Calculated properties

1. calcium aluminum silicon nitride in P2₁, n-type conduction: r2SCAN+SOC Seebeck coefficient at 300 K (doping 1e+18 per cm³) -525 μV/K, Seebeck coefficient at 300 K (doping 1e+19 per cm³) -328 μV/K, Seebeck coefficient at 300 K (doping 1e+20 per cm³) -146 μV/K, Seebeck coefficient at 300 K (doping 1e+21 per cm³) -35 μV/K
2. berlinite (aluminium orthophosphate), p-type conduction: HSE06+SOC (remark: The holes are so heavy that they may hop rather than move in bands, which the calculation assumes) Seebeck coefficient at 300 K (doping 1e+18 per cm³) 773 μV/K, Seebeck coefficient at 300 K (doping 1e+19 per cm³) 574 μV/K, Seebeck coefficient at 300 K (doping 1e+20 per cm³) 376 μV/K, Seebeck coefficient at 300 K (doping 1e+21 per cm³) 180 μV/K
3. Cd3BeSe4 in P-43m, holes: HSE06+SOC Seebeck coefficient at 300 K (doping 1e+18 per cm³) 578 μV/K, Seebeck coefficient at 300 K (doping 1e+19 per cm³) 380 μV/K, Seebeck coefficient at 300 K (doping 1e+20 per cm³) 191 μV/K, Seebeck coefficient at 300 K (doping 1e+21 per cm³) 68 μV/K
4. In₃S₆Sc in R3, p-type conduction: HSE06+SOC Seebeck coefficient at 300 K (doping 1e+18 per cm³) 630 μV/K, Seebeck coefficient at 300 K (doping 1e+19 per cm³) 433 μV/K, Seebeck coefficient at 300 K (doping 1e+20 per cm³) 244 μV/K, Seebeck coefficient at 300 K (doping 1e+21 per cm³) 99 μV/K